- monoclinic CaSiP2O8 (space group C2/c), -3.6% strain applied along the [001] axis: PBEsol strain energy 6.468 meV per atom, σ (uniaxial, tension positive) -4.986 GPa
- laitakarite (Bi4Se3), (10-10) plane strained biaxially by -2%: HSE06+D3(BJ) strain energy 5.748 meV per atom, average in-plane stress (tensile positive) -1.663 GPa
- L10 PtCo (space group P4/mmm), +3.38% shear deformation between [100] and [001]: MEAM (force field) strain energy 5.592 meV per atom, τ 3.926 GPa
- W2RuCo5 (space group Amm2), -3% uniaxial strain along [010]: PET-OMat-S (machine-learned potential) strain energy 14.52 meV per atom, σ (uniaxial, tension positive) -13.27 GPa
- orthorhombic strontium stannate (space group Imma), (100) plane strained biaxially by -1%: SevenNet-l3i5 (machine-learned potential) strain energy 2.625 meV per atom, average in-plane stress (tensile positive) -3.100 GPa
- orthorhombic Cu3AsS2Se2 (space group Fmm2), (100) plane strained biaxially by +1.6%: CHGNet 0.3.0 (machine-learned potential) strain energy 1.008 meV per atom, average in-plane stress (tensile positive) 0.429 GPa
- tetragonal La326 (space group I4/mmm), +2.4% equibiaxial strain in (001), other strain components zero: SevenNet-0 (machine-learned potential) strain energy 12.19 meV per atom, average in-plane stress (tensile positive) 5.660 GPa
- Ti2Ag (space group I4/mmm), -2.25% uniaxial strain along [001], other dimensions held: EAM (force field) strain energy 3.448 meV per atom, σ (uniaxial, tension positive) -2.861 GPa
- rhombohedral ordered Sn0.6Ge0.1Si0.3 (space group R3m), (0001) plane strained biaxially by +1.5%: PET-OMAD-S (machine-learned potential) strain energy 3.602 meV per atom, average in-plane stress (tensile positive) 1.305 GPa
- CaAg2Ge2 (space group I4/mmm), +1.5% biaxial strain in the (001) plane: PET-OMAD-S (machine-learned potential) strain energy 2.802 meV per atom, average in-plane stress (tensile positive) 1.361 GPa
- orthorhombic Sc2PSe (space group Pmmn), (001) plane strained biaxially by +0.75%: PET-OMat-S (machine-learned potential) strain energy 1.187 meV per atom, average in-plane stress (tensile positive) 1.270 GPa
- monoclinic Sn4Si9C (space group Cm), -0.8% strain applied along the [001] axis: r2SCAN strain energy 0.730 meV per atom, σ (uniaxial, tension positive) -1.311 GPa
- nevskite (bismuth monoselenide), +0.75% strain applied along the [1-100] axis: vdW-DF3-opt1 strain energy 0.111 meV per atom, σ (uniaxial, tension positive) 0.329 GPa
- rhombohedral Pd4SrO8 (space group R-3m), (0001) plane strained biaxially by -1.5%: PBEsol strain energy 4.173 meV per atom, average in-plane stress (tensile positive) -3.104 GPa
- rhombohedral silver arsenate (space group R3c), +1% strain applied along the [11-20] axis: r2SCAN strain energy 0.102 meV per atom, σ (uniaxial, tension positive) 0.283 GPa
- triclinic CsB3S5 (space group P1), -3% strain applied along the [100] axis: MACE-MPA-0 (machine-learned potential) strain energy 3.508 meV per atom, σ (uniaxial, tension positive) -1.502 GPa
- tetragonal CuTl2Cl2Br2 (space group I4/mmm), (110) plane strained biaxially by +2%: MACE-MPA-0 (machine-learned potential) strain energy 1.863 meV per atom, average in-plane stress (tensile positive) 0.451 GPa
- rhombohedral Ti3Y5N8 (space group R-3m), -1.6% strain applied along the [1-100] axis: PET-OMat-S (machine-learned potential) strain energy 3.136 meV per atom, σ (uniaxial, tension positive) -4.996 GPa
- trigonal ordered Sb2S1.5SeTe0.5 (space group P3m1), -0.75% strain applied along the [1-100] axis: r2SCAN+D3(BJ) strain energy 0.350 meV per atom, σ (uniaxial, tension positive) -0.531 GPa
- tetragonal In2Zr6N (space group P4/mmm), +1% strain applied along the [110] axis: PET-OMat-S (machine-learned potential) strain energy 0.776 meV per atom, σ (uniaxial, tension positive) 1.173 GPa
- stannite-type CdCu2GeTe4, +3% shear deformation between [110] and [001]: r2SCAN strain energy 2.429 meV per atom, τ 0.906 GPa
- InGa5Al2P2As6 (space group Fmm2), -1.5% biaxial strain in the (001) plane: PET-OMat-S (machine-learned potential) strain energy 3.313 meV per atom, average in-plane stress (tensile positive) -1.550 GPa
- orthorhombic Ni4PtFe (space group Cmmm), +4.5% equibiaxial strain in (100), other strain components zero: r2SCAN (remark: doubtful) strain energy 58.71 meV per atom
- trigonal Sn3Ge12Pb (space group P3m1), +0.5% strain applied along the [11-20] axis: optPBE-vdW (remark: doubtful: the cell's symmetry or starting geometry may have kept it from a lower structure) strain energy 0.001 meV per atom, σ (uniaxial, tension positive) 0.154 GPa
- Ba2YNbO6 (space group Fm-3m), +2.4% biaxial strain in the (001) plane: PBEsol strain energy 15.93 meV per atom, average in-plane stress (tensile positive) 7.065 GPa
- beta-molybdenum monoboride (space group Cmcm), +1.6% strain applied along the [010] axis: HSE06 strain energy 3.568 meV per atom, σ (uniaxial, tension positive) 7.127 GPa
- tetragonal Pt8Ti (space group I4/mmm), +1% strain applied along the [001] axis: GFN1-xTB (tight binding) strain energy 0.350 meV per atom, σ (uniaxial, tension positive) 0.675 GPa
- ScU3Cu8Si8 (space group I4mm), +4.5% biaxial strain in the (001) plane: MACE-MPA-0 (machine-learned potential) strain energy 22.87 meV per atom, average in-plane stress (tensile positive) 5.128 GPa
- tetragonal ordered In0.75Ga0.25Sb (space group I-42m), +2% strain along [110], no Poisson relaxation: r2SCAN strain energy 3.089 meV per atom, σ (uniaxial, tension positive) 1.522 GPa
- hexagonal GaAlZn4O7 (space group P63/mmc), (0001) plane strained biaxially by -1.5%: PBEsol strain energy 5.208 meV per atom, average in-plane stress (tensile positive) -4.906 GPa
- hexagonal Gd2O2S (space group P-3m1), +2.25% biaxial strain in the (11-20) plane, other dimensions held: CHGNet 0.3.0 (machine-learned potential) strain energy 12.01 meV per atom, average in-plane stress (tensile positive) 4.310 GPa
- rhombohedral AlIn4N4As (space group R3m), +1.2% strain applied along the [0001] axis: r2SCAN (remark: doubtful) strain energy 1.458 meV per atom